DFT results

Compound & Case & Theory & Remark & q(E$_{F}$ = E$_{VBM}$), Si [e] & Defect charge state with the Fermi level at the Si conduction band edge [e] \\
\hline
O vacancy with extra N near the Si(001)/SiO$_{2}$ interface, model 2 & located in Si, interface 1 at a distance of 0.8 Å & HISS & one site in one model; shallow levels aren't counted; includes a wider rearrangement of the stack; its depth differs with its charge & 1 & 0.00 \\